| Crystal | Space group | Theory | Re(ε) at 633 nm | ε″(633 nm) |
|---|---|---|---|---|
| Y3Ag4Ga2 | C2/m, monoclinic | r2SCAN meta-GGA | -7.8 | 12 |